Calculated properties

| compound | system | functional | remark | TS energy referenced to the separated reactants, neutral dangling bond and gas-phase H<sub>2</sub>O [eV] |
|---|---|---|---|---|
| a Ge dangling bond (backed by two Ge and one O) near the interface of HfO2 on Ge(001) | 0.4 Å into the Ge from interface 2, the lower (001) face of Ge against HfO2, total charge 0, reaction: Ge• + H2O → Ge-OH + H | LC-ωPBE | one path at one site in one model; the released atom ends up bonded, not free; may include a change elsewhere in the stack; more than one step, with one saddle converged; not checked against measurements | 0.88 |